| Crystal | Space group | System | Theory | Result |
|---|---|---|---|---|
| Zr₄AsSe₅ | C2/m | -2.4% equibiaxial strain in (001) | DFT-r2SCAN | lattice constant a 16.18 Å; lattice constant b 3.725 Å; lattice constant c 7.809 Å; density 6.010 g/cm³; mean distance to the nearest neighbour 2.651 Å; shortest distance from Zr to its first shell of neighbours 2.637 Å |
| Pt₃Al₅ | C2/m | - | PET-OMat-S (machine-learned potential) | volume 15 Å³ per atom |